DFT results

## decomposition of surface-bound CH3Br to surface-bound CH3 and bromine adatom on Mo(110)
optB88-vdW//rev-vdW-DF2 results
remark: not checked against measurements
reaction energy (each species adsorbed separately): -2.36 eV

## clean (0001) facet of Ru, reaction TiCl4 → TiCl3* + Cl* at a full inhibitor layer of (dimethylamino)trimethylsilane (bound by SiMe3(NMe2) → SiC5H14N* + ½ H2; 1.9 per nm²), less one molecule per cell,, A = 1.57 nm² per cell
r²SCAN+rVV10 results
remark: not checked against measurements
reaction energy (from the separated reactants to the adsorbed products): -3.26 eV

## the reaction AlHBr2* → AlBr2* + H* on Al-terminated Al3Ta(110)
RPBE//rev-vdW-DF2 results
remark: this method puts whole depositions too far uphill
reaction energy (each species adsorbed separately): 0.65 eV

## amorphous SiO2 surface with an OH density of 4.1 nm⁻², reaction [C2H3O2]* + Ti(NMe2)4 → NMe2* + [C2H3O2]Ti(NMe2)3 (Ti(NMe2)4 = tetrakis(dimethylamido)titanium) at a full inhibitor layer of acetic acid (bound by AcOH + OH* → C2H3O2* + H2O; 3.4 per nm²), less one molecule per cell,, A = 1.45 nm² per cell
r²SCAN+rVV10 results
remark: not checked against measurements; one patch of a glass that a learned potential made; the slab has a lower form
reaction energy (from the separated reactants to the adsorbed products): -1.38 eV

## Langmuir–Hinshelwood step HCl* + O* → OH* + Cl* on Co/Si-terminated CoSi(100)
optB88-vdW//rev-vdW-DF2 results
remark: not checked against measurements
reaction energy (each species adsorbed separately): -1.07 eV

## a-La2O3, reaction La-O + HF → La-F + H-O of one molecule with one La-O bond, one 2.39 Å bond screened for low saddle-point and product energies, nearest neighbours 6 O for the attacked La and 3 La for the leaving O, whose remaining bonds lie 105° and 106° from this one
PBE0-D3(BJ) on r²SCAN+rVV10 geometries results
remark: the same calculation in r2SCAN+rVV10 missed its lab check on reaction energies; a learned potential made the glass; other bonds change too; the search is unsure in glasses with a metal; the molecule falls apart with no barrier; the attacked bond doesn't fully break
reaction energy (from the free gas and the empty glass, negative if favourable): -3.13 eV

## CC(O)CHC(C)O* dissociation into CC(O)CHCO* and C* on Rh(211)
r²SCAN+rVV10//rev-vdW-DF2 results
remark: not checked against measurements; the slab's lower magnetic state isn't used
reaction energy (each species adsorbed separately): -0.12 eV

## the reaction IrCl(CO)3* + Zn* → Ir(CO)3* + ZnCl* on Ir(111)
optB88-vdW//rev-vdW-DF2 results
remark: this method puts whole depositions too far uphill
reaction energy (each species adsorbed separately): -0.43 eV

## MoO(OH)N(a) + H(a) → MoON(a) + H2O(a) step on a β-Mo2N(001) slab with both Mo and N in the terminating layer
r²SCAN+rVV10//rev-vdW-DF2 results
remark: this method puts whole depositions too far uphill
reaction energy (each species adsorbed separately): 1.40 eV

## amorphous Si3N4 with surface densities of 4.3 NH2 and 4.3 NH per nm², reaction RuCpEt(CO)2 → Ru(C5H5)Et(CO)* + CO (RuCpEt(CO)2 = dicarbonyl(cyclopentadienyl)(ethyl)ruthenium) at a full inhibitor layer of acetic acid (bound by AcOH + NH2* → C2H3O2* + NH3; 4.3 per nm²), less one molecule per cell,, A = 1.16 nm² per cell
r²SCAN+rVV10 results
remark: not checked against measurements; its edge-sharing tetrahedra may be unusually reactive; one patch of a glass that a learned potential made; the separated products may be too high; the slab has a lower form
reaction energy (from the separated reactants to the separated products): 1.25 eV

## amorphous Ta2O5 with 4.7 OH per nm², reaction C4H12NSi* + H2 → C4H13NSi + H* at a full inhibitor layer of bis(dimethylamino)dimethylsilane (bound by SiMe2(NMe2)2 + H* → SiC4H12N* + C2H7N; 3.1 per nm²), 1.27 nm² cell
HSE06-D3(BJ)//r²SCAN+rVV10 results
remark: r2SCAN+rVV10 missed its lab check on layers' densities and losses; one patch of a glass that a learned potential made; the slab has a lower form
reaction energy (from the separated reactants to the separated products): 1.55 eV

## fluorinated bixbyite Y2O3(111), with 9.3 F per nm², etch step *YF3 + HCl(g) → *YF3-Cl + H (on 1 O) (HCl splitting its H-Cl bond), 1.94 nm² cell
ωB97M-V//r²SCAN+rVV10 results
remark: not checked against measurements; the surface has many forms, and lower ones may exist
reaction energy (from the separated reactants to the product): -1.63 eV